Simulation summary

Q: What does r²SCAN on r²SCAN+rVV10 geometries give for a surface N atom (bonded to 2 H, and to O of the adsorbate; accepting an H bond from N; 0.6 Å above the adsorbate-free surface's top heavy atom) beside reacted atomic O (turned into H2NO (with NH2 from the slab, on Si)) on β-Si3N4(0001) with 6.0 NH2 and 6.0 NH per nm² (coverage 0.67 per nm²) (remark: other products may be lower; less sure, as electrons probably drifted into a level that the hole pulls down)?
A: The atoms-in-molecules (AIM) charge on N with the core vacancy present and its charge counted is -0.78 e.